Computed values

crystal	space group	method	bulk modulus [GPa]
Sr-gehlenite (Al2Sr2SiO7)	Cmm2	r²SCAN	103